Computed values

TaTiRu2 [#123] by DFT (PBEsol) -> lattice parameter a 3.073 Å, unit-cell edge length c 6.248 Å, crystal density 12.13 g/cc, mean nearest-neighbour distance 2.660 Å, minimum atomic pair distance r_min 2.643 Å
GeSi3C3Sn [P3m1], Sb substituting for Ge, 1 in 4 by PBEsol+D3(BJ) (remark: doubtful: it includes the strain energy of another functional's geometry) -> ΔE_sub 0.84 eV
Ir3RuRh6Ni2Al12 [#42] by optB86b-vdW -> density of states within about 0.4 eV of the Fermi energy 0.335 states/eV per atom
MnFe3Co4B4 [Amm2] by DFT (r2SCAN) (remark: doubtful: it includes the strain energy of another functional's geometry) -> ΔH_mix relative to FeCoB (Fmmm) and MnCoB (Fmmm) 9.599 meV atom⁻¹
(11-20) ordered Sc0.5Al0.5N surface [#166], 9.1 Å film by PET-OMat-S (machine-learned potential) -> E_surf 2.46 J m-2
Al2TaNbN4O2 [#1] by PBE0 -> theoretical max. energy gap near E_F 4.873 eV, theoretical energy gap between occupied and unoccupied states 4.873 eV
SbI3Cl3F5 [#1] by PBE+D3(BJ) -> atomic volume 26.9 A^3/atom
orthorhombic perovskite potassium niobate by DFT (r2SCAN) -> theoretical band gap 2.50 eV
InGaPSb [R3m], (11-20) surface, 6.4 Å film by DFT (PBEsol) -> E_surf 0.63 J m-2
ordered Mg0.5Cd0.5Te [#156] by DFT (PBEsol) -> theoretical direct gap E_g,dir 1.306 eV
(100) Pt3Au2Cu surface [#12], 12.9 Å film by BLYP (remark: doubtful) -> density of states within about 0.2 eV of the Fermi energy 0.588 states/eV per atom
ordered Ge1.5Si1.5N4 [#159], neutral interstitial H, 28-atom cell by DFT (PBE) (remark: doubtful) -> net μ_spin per cell 0.203 μB, maximum spin magnetic moment on a single atom 0.013 μB
(11-20) KO3Br surface [#160], 12.1 Å film by DFT (PBE) -> mean nearest-neighbour distance 1.906 Å, separation of the film's two opposite outermost atomic planes 11.14 Å, minimum atomic pair distance r_min 1.675 Å
ZrTi3Si8 [C222], neutral Ti vacancy (10-fold site), 36-atom cell, from the pure elements by SevenNet-0 (machine-learned potential) -> formation enthalpy 3.11 eV
BiSbSeTe2 [#10], atomically thin sheet, 2 layers by optB88-vdW -> conduction-band effective mass 0.09 mₑ
WMo3S8 [Pmm2], Bi substituting for Mo (site 2 of 3), 1 in 6 by hybrid DFT (HSE06) -> maximum spin magnetic moment on a single atom 0.341 μB
Ba2Sr2MoRuO8 [#38], neutral O monovacancy (site 2 of 5), 28-atom cell, from the pure elements by DFT (r2SCAN) (remark: doubtful: it includes the strain energy of another functional's geometry) -> formation enthalpy 5.44 eV
Si4Ge2CSn [#8] by DFT (PBE) -> atomic volume 20.0 A^3/atom
(010) lanthanum tantalate surface [#13], 5.7 Å film by r²SCAN+D3(BJ)-ATM -> electron affinity 2.19 eV
Hf4TeSe6S [#156] by MACE-MPA-0+D3(BJ) (machine-learned potential) -> bulk modulus B_0 27 GPa
W3MoO12 [P4], Nb substituting for W (site 1 of 3), 1 in 6 by DFT (PBEsol) -> lattice parameter a 5.336 Å, unit-cell edge length c 7.913 Å, ⟨d_NN⟩ (dopant site, 5-fold coordination) 1.930 Å, relative change in volume per atom 4.550 %
cubic tantalum carbide by DFT (PBEsol) -> theoretical band gap 0.00 eV
CSi5 [#156], Si-site As (site 2 of 5), 1 in 20 by DFT (r2SCAN) -> density of states within about 0.4 eV of the Fermi energy 0.136 states/eV per atom
tungsten ditelluride, atomically thin sheet by DFT (PBE) -> electron affinity 3.48 eV
PdAu2 [#139] by SevenNet-0 (machine-learned potential) -> atomic volume 17.2 A^3/atom
TiBiFe2O6 [#146], Fe-site Pb (6-fold site), 1 in 8 by DFT (PBEsol) (remark: not the ground state; doubtful) -> density of states within about 0.4 eV of the Fermi energy 0.332 states/eV per atom, spin polarization around the Fermi energy -86.59 %, net μ_spin per cell 32 μB
MoSeTe [#164], atomically thin sheet, 2 layers by PBE+D3(BJ) -> mean nearest-neighbour distance 2.598 Å, height difference Δz between the highest and lowest atoms 9.996 Å, average spacing between adjacent layers 6.416 Å
ordered Sc0.8Al0.2N [#12], neutral Sc monovacancy (site 1 of 2), 30-atom cell, from the pure elements by PET-OMat-S (machine-learned potential) -> formation enthalpy 8.86 eV
Hf2SSeTe2 [#6], atomically thin sheet, 2 layers by rev-vdW-DF2 (remark: doubtful) -> work function φ 4.92 eV
HfTiN2Br2 [#25] by DFT (LDA) -> theoretical band gap 0.92 eV
(10-10) NaSnSb surface [#186], 7.5 Å film by DFT (PBEsol) -> mean nearest-neighbour distance 2.990 Å, separation of the film's two opposite outermost atomic planes 5.532 Å, minimum atomic pair distance r_min 2.901 Å
PtNi3Al4 [P4/mmm], neutral Pt-on-Al antisite (13-fold site), 32-atom cell, from the pure elements by DFT (r2SCAN) -> formation enthalpy 0.91 eV